First-principles data

Compound & Space group & Theory & Volume [A^3/atom] \\
\hline
Zr3MoRu2 & P4/mmm, #123 & hybrid DFT (HSE06) & 17.5 \\